trigonal Er6Cu6BeSi5 (space group No. 157) by DFT-r2SCAN -> E_f -0.63 eV/atom
tetragonal Y4Sc3S8 (space group No. 139) by DFT-r2SCAN -> E_f -2.25 eV/atom
BiMg16Si7O31F (space group Cm) by r²SCAN0 -> E_f -2.96 eV/atom
monoclinic ZnPtTe4 (space group No. 10) by r²SCAN+D4 -> E_f -0.28 eV/atom